{"formula": "Al6Ru5", "sg": "No. 71", "xc": "GGA-PBEsol", "remark": "without LO-TO splitting", "top optical phonon [cm-1]": 363}
{"formula": "Ti3Ni4Ge4", "sg": "Immm", "case": "at 3 GPa", "xc": "GGA-PBEsol", "volume [Å³/atom]": 13.3}
{"formula": "C8H2Cl4O4", "sg": "No. 12", "case": "under an applied pressure of 4.5 GPa", "xc": "G0W0+BSE", "binding energy of the lowest direct exciton [eV]": 1.371, "energy of the lowest bright exciton [eV]": 4.060, "refractive index at 589 nm with excitons": 1.952}
{"formula": "Ir3Ru2NiBa3As6", "sg": "No. 22", "case": "+1.2% (100) biaxial strain", "xc": "HISS", "density of states within about 0.4 eV of the Fermi level [states/eV per atom]": 0.437}
{"formula": "InAlAgLiS4", "sg": "No. 82", "xc": "PET-OMat-S+D3(BJ) (machine-learned potential)", "volume [Å³/atom]": 21.4}
{"formula": "PbSr4SeI2", "sg": "No. 10", "xc": "r²SCAN", "volume [Å³/atom]": 38.8}
{"formula": "HoSCl", "sg": "No. 59", "case": "under an applied pressure of 8 GPa", "xc": "LDA (VWN)", "largest spin moment on one atom [μB]": 3.752}
{"formula": "PbPt6Ta", "sg": "No. 38", "case": "+1% (100) biaxial strain", "xc": "GGA-PBEsol", "computed band gap [eV]": 0.00}
{"formula": "MoFeO4", "sg": "No. 63", "xc": "PET-OMat-S (machine-learned potential)", "lowest optical phonon at the zone centre (negative if imaginary) [cm⁻¹]": 94.17}
{"formula": "W5V2", "sg": "I4/mmm", "xc": "optB88-vdW", "computed band gap [eV]": 0.00}
{"formula": "AgPt2Fe", "sg": "No. 123", "xc": "GGA-PBEsol", "orbital moment of the most magnetic element [μB]": 0.056}
{"formula": "Pt2ZrSe6", "sg": "No. 12", "case": "-2.4% (001) biaxial strain", "xc": "r²SCAN+D3(BJ)", "remark": "doubtful", "mean electron mass [m_e]": 0.44}
{"formula": "Lu2Se3", "sg": "No. 166", "case": "at the lattice parameters of Lu2S3", "xc": "rev-vdW-DF2", "computed smallest direct gap [eV]": 1.439}
{"formula": "PtCo2PdNi4", "sg": "Pmmm", "case": "-1% uniaxial strain along [100]", "xc": "PBEsol+DMFT", "largest lasting moment of a d shell in the paramagnet [μB]": 1.498, "largest instantaneous moment of a d shell [μB]": 1.844, "mass enhancement of the quasiparticles": 3.143}
{"formula": "C14H14Cl2N2OZn", "sg": "P-1", "case": "at 2 GPa", "xc": "LDA", "remark": "doubtful", "hole mass (harmonic mean over directions) [m_e]": 1.712}
{"formula": "Ga2Al4IrCe", "sg": "No. 123", "xc": "PET-OMat-S (machine-learned potential)", "lowest optical phonon at the zone centre (negative if imaginary) [cm⁻¹]": 62.68}